Computed values

At the HSE06 level, tetragonal Hf2FePdSb2 [No. 122] shows a calculated electronic band gap of 1.2 eV.
At the HSE12 level, a 2D form of monoclinic TaMoReSe6 [No. 8] (3 ML) (remark: doubtful) shows an electron affinity of 4.0 eV.